Within DFT (r2SCAN), KCN (P4mm) is found to have a density of 1.82 g/cm^3, an energy above the lowest-energy combination of other phases of 167 meV per atom and a cohesive energy of the solid of 4.75 eV atom⁻¹. In the lab, KCN (cubic, Fm-3m) shows a density of 1.52 g/cm³ (298 K).
KGeBr$_3$ (Cmcm) was studied in r2SCAN+rVV10, where its density equals 3.94 g/cm^3, its energy above the lowest-energy combination of other phases equals 17 meV per atom and its cohesive energy of the solid equals 3.03 eV atom⁻¹.
BaCuSb (P6$_3$/mmc) was studied in DFT (r2SCAN), where its density equals 6.11 g/cm^3, its energy above the lowest-energy combination of other phases equals -19 meV per atom, its cohesive energy of the solid equals 3.67 eV atom⁻¹ and its density of states at the Fermi level equals 0.05 per eV per atom.
Within DFT-PBE, TaWMo$_2$ (Fm$\bar{3}$m) is found to have a density of 14.12 g/cm^3, an energy above the lowest-energy combination of other phases of -30 meV per atom, a cohesive energy of the solid of 7.42 eV atom⁻¹ and a density of states at the Fermi level of 0.49 per eV per atom.
ThSiO4 (I41/amd) was studied in DFT (r2SCAN), where its density equals 6.65 g/cm^3, its energy above the lowest-energy combination of other phases equals -20 meV per atom and its cohesive energy of the solid equals 7.26 eV atom⁻¹. Measurements on it find a density of 6.7 g/cm³ (thorite).
Within DFT (r2SCAN), BeCN$_2$ (P4$_2$/mmc) is found to have a density of 1.44 g/cm^3 and a cohesive energy of the solid of 5.78 eV atom⁻¹.
Within DFT (r2SCAN), NaCr$_2$O$_5$ (C2/c) is found to have a density of 3.72 g/cm^3, an energy above the lowest-energy combination of other phases of 64 meV per atom, a cohesive energy of the solid of 4.85 eV atom⁻¹ and a density of states at the Fermi level of 0.34 per eV per atom.
Within DFT (r2SCAN), (H$_3$O)H$_2$SO$_4$(HSO$_4$)·H$_2$O (P1) is found to have a density of 1.89 g/cm^3, an energy above the lowest-energy combination of other phases of 21 meV per atom and a cohesive energy of the solid of 3.81 eV atom⁻¹.